DFT results

- OH-covered m-HfO2(-111) (terminal hydroxyls: 2.3 nm⁻², bridging hydroxyls: 2.3 nm⁻²), reaction O-H* + RuO4 → O-RuO3(OH)*, 1.31 nm² of surface per supercell: r2SCAN+rVV10 (remark: not checked against measurements; other bonds change too; the reference surface relaxed to a lower form; the surface rearranged as it relaxed) E(adsorbed products) − E(separated reactants) -1.07 eV
- bare TiN(100) surface, reaction Mn(EtCp)2 → Mn(EtCp)* + EtCp* (Mn(EtCp)2 = bis(ethylcyclopentadienyl)manganese), 1.16 nm² surface unit cell, gas-phase pressure of 10 Pa: transition-state theory on rev-vdW-DF2//r2SCAN+rVV10 (remark: this method missed its lab check on sticking probabilities; a higher saddle may lie on the way; a lower path may exist; a structure isn't fully relaxed; crowded by its periodic images; the adsorbed molecule has a nearly broken bond; the gas's spin state is unsure; the product can fall back, so it assumes a further step that takes 1 s) log10 of the net rate per site in s⁻¹ at 150 °C, ignoring competing reactions 4.2, log10 of the net rate per site in s⁻¹ at 250 °C, ignoring competing reactions 4.2, log10 of the net rate per site in s⁻¹ at 350 °C, ignoring competing reactions 4.1, log10 of the net rate per site in s⁻¹ at 450 °C, ignoring competing reactions 4.0
- amorphous SiO2 with 4.1 OH per nm², reaction O-H* + MoO2Cl2 → O-MoO2Cl* + HCl at a full inhibitor layer of (dimethylamino)dimethyl(3,3,3-trifluoropropyl)silane (bound by SiMe2(C2H4CF3)(NMe2) + H* → SiC5H10F3* + C2H7N; 2.1 per nm²), less one molecule per cell,, 1.45 nm² cell, gas at 10 Pa: transition-state theory on HSE06-D3(BJ)//r2SCAN+rVV10 (remark: not checked against measurements; one patch of a glass that a learned potential made; the slab has a lower form; with estimated vibrations) k_B T² d ln k/dT for the reaction from the adsorbed state at 400 °C 0.92 eV, log10(k/s⁻¹) from the adsorbed state at 400 °C 6.4, log10(k_rev/s⁻¹) at 400 °C 11.6, decadic logarithm of the reaction probability per incident molecule at 400 °C -6.0